DFT results

At the GGA-PBE level, cubic B3C3Nb [Pm-3n] shows a mass density of 5.06 g cm⁻³, an E_compound − E_competing phases of 1016 meV atom⁻¹, an E_coh per atom of 6.35 eV/atom and a DOS(EF) of 0.58 per eV per atom.

According to PBEsol+DMFT at 600 K, paramagnetic, CoMnSiO4 [Cc] (double counting: following, kelvin: 600) has a paramagnetic DMFT band gap of 3.9 eV, a largest PM-state long-lived site magnetic moment along one axis calculated with DMFT of 4.8 Bohr magnetons and a max. local √⟨m_z²⟩ (DMFT) of 4.86 Bohr magnetons.